Task: estimate the r²SCAN result for Rh (+2% strain along [110], no Poisson relaxation).
Answer: average distance from each atom to its closest neighbor 2.687 Å, shortest Rh–neighbor distance in the first coordination shell 2.687 Å and maximum first-shell Rh–neighbour separation r_max 2.740 Å

Q: What does r2SCAN+rVV10 give for InScBrI3 (P1) (keeping the AuScBrI3 lattice)?
A: The average distance from each atom to its closest neighbor is 2.723 Å and the average distance from the In site to its 2 nearest neighbors is 3.055 Å.

Task: estimate the r2SCAN+D3(BJ) result for Ti4S2Se5Te (P3m1) (on the lattice of Hf4S2Se5Te).
Answer: average distance from each atom to its closest neighbor 2.572 Å and average distance from the Ti site to its 6 nearest neighbors 2.595 Å

Task: estimate the GGA-PBEsol result for a 2D sheet of ZnCl2 (+1.5% in-plane biaxial strain).
Answer: average distance from each atom to its closest neighbor 2.458 Å, vertical height h between the lowest and highest atoms 2.683 Å, shortest Cl–neighbor distance in the first coordination shell 2.458 Å and maximum first-shell Cl–neighbour separation r_max 2.458 Å

Q: What does HSE give for delafossite CuInO2 (under +1.5% shear between [1-100] and [11-20])?
A: The average distance from each atom to its closest neighbor is 1.922 Å, the shortest Cu–neighbor distance in the first coordination shell is 1.838 Å and the maximum first-shell Cu–neighbour separation r_max is 1.838 Å.

Q: What does r²SCAN give for Zr2CrAu (P4/mmm) (keeping the Zr2MoAu lattice)?
A: The average distance from each atom to its closest neighbor is 2.886 Å and the average distance from the Cr site to its 8 nearest neighbors is 2.847 Å.

Q: What does GGA-PBEsol give for MnSn2 (I4/mcm) (+2.4% strain along [001], no Poisson relaxation)?
A: The average distance from each atom to its closest neighbor is 2.764 Å, the shortest Sn–neighbor distance in the first coordination shell is 2.784 Å and the maximum first-shell Sn–neighbour separation r_max is 3.471 Å.

Task: estimate the r²SCAN result for Na2Pt3O4 (Immm) (keeping the Na2Pd3O4 lattice).
Answer: average distance from each atom to its closest neighbor 2.111 Å and average distance from the Pt site to its 4 nearest neighbors 2.044 Å